First-principles data

| compound | space group | case | observed | method | remark | result |
|---|---|---|---|---|---|---|
| polar orthorhombic ZrO2 (space group 29) with cation-site Ca at 6.25% and compensating O vacancies on 3.12% of the O sublattice | - | (111) thin film, in-plane biaxial strain 0%, one Zr30Ca2O62 quasirandom supercell, homogeneous ferroelectric switching with the path passing through the tetragonal polymorph | - | HSE06 on r²SCAN+rVV10 geometries | not checked against measurements; the polar phase is strongly distorted; the tetragonal structure is distorted; the reversed state isn't stable | barrier to the t-phase 7.2 meV per formula unit |
| a single Ag adatom on bare Si(100), with buckled dimers (p(2×2)) | - | - | - | r²SCAN+rVV10 | this method missed its lab check on barriers | adatom migration barrier for hopping in the most favourable direction 0.508 eV |
| OH-terminated amorphous SiO2 (4.1 OH nm⁻²) | - | Cl atom (in Cl2Ta; bonded to Ta) of the adsorbed product of the step O-H* + (O)2TaCl3* → (O)3TaCl2* + HCl (earlier: TaCl5 binds at O-H and loses Cl as HCl, then the grafted group loses Cl as HCl to another O-H), coverage 0.69 × 10¹⁴ cm⁻² | - | r²SCAN ΔSCF on r²SCAN+rVV10 geometries | not checked against measurements; one small patch, and a learned potential made the glass; the surface is metastable, as it has a lower form; the product may have lower forms | ΔBE Cl 2p3/2 vs. gaseous TaCl5 reference averaged over 5 Cl atoms bonded to Ta -0.22 eV; ΔBE_i(Cl 2p3/2) vs. gas-phase TaCl5 (Cl bonded to Ta), mean over 5 such atoms 0.21 eV; chlorine 2p3/2 shift, final-state (screening) part, relative to Cl bonded to Ta in gaseous TaCl5, averaged over 5 such atoms -0.43 eV |
| clean Rh(111) single-crystal surface | - | ordered monolayer of the thiol C7H8S (R-SH → RS* + ½ H2, R = benzyl), surface density 4.6 molecules per nm², 2 in each cell | - | rev-vdW-DF2 | this kind of calculation missed its lab check; such tilts were far too large | average cant angle of the tails, measured from the surface normal 19.5 deg |
| gaseous SbMe2(NEtMe) | - | name: (ethylmethylamido)dimethylantimony | - | ωB97X-D3(BJ) | - | zero-point energy 5.005 eV |
| free-standing (-111) slab of monoclinic (P21/c) HfO2 with 6 cation layers | - | with 2 H2O taken up on each face, doped with 1 Si for Hf per 44 Å² cell, dopants in the second cation layer | - | r²SCAN+rVV10 | not checked against measurements; sensitive to the arrangement of H; the k-mesh can miss a band edge | ionization potential (IP) at the face nearest the dopants 5.86 eV; ionisation energy of the far face 6.55 eV; electron affinity Eea of the film face nearer the dopant atoms 1.35 eV; electron affinity (EA) at the face farther from the dopants 2.04 eV; calculated VBM–CBM gap (counting any surface states) 4.51 eV |
| AlN | F-43m | (111)[11-2] shear loading, all other σij = 0 | - | r2SCAN | - | stored elastic energy under 1.4% shear deformation 0.6 meV per atom; stored elastic energy under 3.5% shear deformation 3.5 meV per atom; stored elastic energy under 7% shear deformation 13.2 meV per atom; stored elastic energy under 10.5% shear deformation 27.8 meV per atom; stored elastic energy under 14% shear deformation 46.4 meV per atom; stored elastic energy under 17.5% shear deformation 68.0 meV per atom |
| amorphous In-Zn-O with In:Zn = 5:1 | - | In atom (bonded to 5 O; to 6 O without the defect; 2.66 Å from the defect) at an O vacancy (charge +2; the missing O was bonded to 4 In; nearest metals In at 2.3 Å, In at 2.7 Å, In at 2.7 Å, In at 2.9 Å and In at 3.5 Å) | - | r2SCAN | not checked against measurements; a learned potential made the glass; includes a lasting rearrangement of the glass; without the cell's charged background, about 0.2 eV higher per unit of positive charge; with the core hole its sign may differ | In 1s XPS binding energy shift (initial-state approximation) referenced to the mean of all In sites in the defect-free film -0.22 eV; In 1s BE shift (initial state only, same atom, defective minus pristine) 0.28 eV |
| amorphous In-Ga-Zn oxide (In:Ga:Zn = 1:2:1) | - | O atom (bonded to 2 In and 2 Ga at 1.88 to 2.30 Å), defect-free, quenched sample 7 | - | r²SCAN with semicore states | such values missed their lab check; a learned potential made the glass | C_Q(¹⁷O) -2.90 MHz |
| gas-phase oxidative addition Rh(hfac)(CO) + CH3CH2I -> Rh(C2H5)(hfac)I(CO) (hfac = hexafluoroacetylacetonate) | - | hfac: hexafluoroacetylacetonate | - | r²SCAN-D4//ωB97X-D3(BJ) | the same calculation in ωB97M-V missed its lab check on transition metals' reaction enthalpies | reaction enthalpy ΔHr (298 K) -194.7 kJ mol⁻¹ |
| bare wurtzite ZnO(10-10) | - | ordered monolayer of the alcohol C4H10O (R-OH → RO* + H*, R = butyl, H* on a surface anion), 3.98 molecules per nm², 2 per cell | - | rev-vdW-DF2 | this kind of calculation missed its lab check; such tilts were far too large; protons moved, so the layer isn't quite the equation's product | average cant angle of the tails, measured from the surface normal 58 deg |
| amorphous In-Zn-O with In:Zn = 1:5 | - | O atom (bonded to 1 In and 3 Zn; 3.78 Å from the defect) at interstitial H (charge +1; as a hydroxyl; nearest metals Zn at 2.3 Å, Zn at 2.4 Å, Zn at 2.5 Å, Zn at 2.6 Å and Zn at 3.1 Å) | - | r2SCAN | not checked against measurements; a learned potential made the glass; without the cell's charged background, about 0.2 eV higher per unit of positive charge; with the core hole its sign may differ | O 1s XPS binding energy shift (initial-state approximation) referenced to the mean of all O sites in the defect-free film 0.69 eV; O 1s BE shift (initial state only, same atom, defective minus pristine) 0.55 eV |
| reaction Ru(Me-amd)2(CO)2* → Ru(CH3NC(CH3)NCH2)(Me-amd)(CO)2* + H* on Ru(10-15) precovered with 5.9 Si per nm² | - | 1.69 nm² cell, Me-amd: N,N'-dimethylacetamidinate | - | optB88-vdW//rev-vdW-DF2 | the same calculation in rev-vdW-DF2 missed its lab check on clean surfaces' barriers; an adsorbed state may be short-lived | barrier height from the adsorbed reactant to the transition state 0.94 eV |
| amorphous Ga-Zn-O with Ga:Zn = 2:1 | - | O atom (bonded to 3 Ga; 3.72 Å from the defect) at interstitial H (charge -1; as a hydroxyl; nearest metals Ga at 2.5 Å, Zn at 2.5 Å, Ga at 2.5 Å, Ga at 2.7 Å and Ga at 2.8 Å) | - | r2SCAN | not checked against measurements; a learned potential made the glass; metals trap two of the electrons; without the cell's charged background, about 0.2 eV higher per unit of positive charge; with the core hole its sign may differ | O 1s XPS binding energy shift (initial-state approximation) referenced to the mean of all O sites in the defect-free film 0.49 eV; O 1s BE shift (initial state only, same atom, defective minus pristine) -0.08 eV |
| MgO | Fm-3m | diffusion of interstitial He, path: the lowest for long-range travel, charge 0 | - | HSE06 | not checked against measurements | activation barrier for hopping 0.76 eV; activation volume for migration (positive when the barrier increases with pressure) 3.3 Å3; minimum ∂Em/∂ε_biax over orientations, (001) plane, tensile strain positive -197 meV/%; highest slope of migration energy vs. tensile biaxial strain in the (001) plane among hop orientations 28 meV/%; min. dE_m/dε over orientations (uniaxial stress ∥ [110], tensile ε > 0) -134 meV/%; largest (most positive) strain coefficient of the migration energy among orientations, under uniaxial tension along [110] 14 meV/% |
| sapphire (Al2O3) | - | Zn on the Al site complexed with Zn on the Al site, charge +1, spin 3/2, about C1 symmetry, nucleus: O with 3 Al at 1.89 to 1.96 Å and 1 Zn at 2.14 Å, 2.48 Å from the atom with the most spin | - | r²SCAN on HSE06 geometries | the ground state is unsure; in a test radical the isotropic part was over 25% off the all-electron value | isotropic hyperfine parameter a for ¹⁷O -15.8 MHz; anisotropic part b of the ¹⁷O hyperfine interaction (A∥ = a_iso + 2b) -17.6 MHz |
| sphalerite (ZnS) | - | Au on the Zn site | ZnS (phase not stated): defect level above the valence band 1200 meV (for Au, acceptor), defect level above the valence band 1.22 eV (for Au, singly charged activator (acceptor), optical) | HSE06 | spin-orbit coupling matters here, and is left out; less sure for a partly filled d or f shell; the host's gap may be too narrow | (+/0) charge transition level above the VBM 0.29 eV; (+/0) charge transition level below the CBM 3.09 eV; (0/−) charge transition level above the VBM 1.06 eV; (0/−) charge transition level below the CBM 2.31 eV |
| ZrSi2 | Cmcm | Co on the Si site, lowest-energy inequivalent site | - | optB86b-vdW on r²SCAN geometries | - | magnetic moment on the Co atom 0.13 μB |
| baddeleyite-type HfO2 | - | S on the O site complexed with interstitial F, charge 0, spin 1/2, on the O site with 3 Hf at a mean 2.08 Å, about C1 symmetry, nucleus: Hf with 7 O at 2.04 to 2.24 Å, 4.08 Å from the atom with the most spin | - | HSE06 | this charge is never the stable one; the isotropic part lacks core polarization | ¹⁷⁷Hf Fermi contact hyperfine interaction 12.2 MHz; dipolar ¹⁷⁷Hf hyperfine coupling constant T (A∥ = a_iso + 2T) 2.13 MHz |
| Si3N4 on the polar faces of Al0.25Ga0.75N | - | Si atom (bonded to 2 N at 1.81 to 1.84 Å and 2 Si at 2.25 to 2.31 Å; 1.1 Å from the defect's centre; 3.7 Å into the amorphous Si3N4 from the interface at the N face (000-1) of Al0.25Ga0.75N) at an N vacancy (charge 0; spin moment 1 μB; 3.7 Å into the amorphous Si3N4 from the interface at the N face (000-1) of Al0.25Ga0.75N) in a stack | - | r²SCAN ΔSCF on HSE06 geometries | atoms' shifts narrowly missed their lab check; one small model of the interface; the mean of any spin-split line; the carrier is trapped on other atoms nearby; the frozen core made Si's shifts 12% too large in test molecules | Si 2p core-level shift (CLS) referenced to the same atom in the defect-free cell -1.52 eV |
| monoclinic ZrO2 | P21/c | Nb on Zr's site next to a vacancy of O, charge -1, spin 1, on the O site with 4 Zr at a mean 2.21 Å, about C1 symmetry, nucleus: Zr with 7 O at 2.05 to 2.29 Å, 3.43 Å from the atom with the most spin | - | DD-PBE0 on HSE06 geometries | hardly checked against measurements for such a metal; the isotropic part is numerically unsure by about 3 MHz; the isotropic part lacks core polarization | isotropic ⁹¹Zr HFCC -4.79 MHz |
| CdF2 surface with (111) orientation | - | reaction Cd(C2H5)* + F* → Cd vacancy + CdF(C2H5)(g) at a top Cd atom (originally bonded to 7 F), surface unit cell of 1.50 nm² | - | rev-vdW-DF2//r²SCAN+rVV10 | not checked against measurements; a state may be metastable | E_des of the etch product 2.33 eV |
| coherent Si0.5Ge0.5/Si(001) heterostructure with Si0.5Ge0.5 strained to the substrate | - | Si atom (bonded to 2 Si at 2.41 to 2.47 Å and 1 Ge at 2.58 Å; 1.7 Å from the defect's centre; 0.5 Å into the Si from the interface) at a Si vacancy (charge -2; 0.7 Å into the Si0.5Ge0.5 from the interface) in a stack | - | HSE06 | one small model of the interface | IAO atomic charge of silicon in the electronic ground state 0.10 e |
| the reaction CH3OH* → CH3O* + H* on Ir(211) precovered with 9.1 CO per nm² | - | 1.09 nm² cell | - | harmonic transition-state theory on rev-vdW-DF2 | this method missed its lab check on clean surfaces' barriers | log10(k1/s⁻¹), forward step, T = 200 °C 6.1; log10(k1/s⁻¹), forward step, T = 300 °C 7.2; log10(k1/s⁻¹), forward step, T = 400 °C 8.0; log10 of the backward rate constant in site⁻¹ s⁻¹ at 300 °C and unit coverages 10.4 |